r2SCAN on r2SCAN+rVV10 geometries gives a freestanding ZrO2 membrane with (100) faces and 6 cation layers, derived from the polar oIII polymorph (Pca2_1) (polar axis c, 1×2 cell, bare, doped with 1 Zn for Zr and 1 O vacancy per 51 Å² cell, dopants in the middle layers) (remark: not checked against measurements; the doped film is only metastable; includes a rearrangement of a face) a ΔE_sol for host + wurtzite ZnO → doped host + monoclinic ZrO2 of 1.669 eV per Zn and a size of the change in the vacuum-level discontinuity caused by doping of 0.17 eV.